DFT results

When K2CdO2 (Pbcn) is calculated with r2SCAN+rVV10, the heat of formation is -1.33 eV atom⁻¹.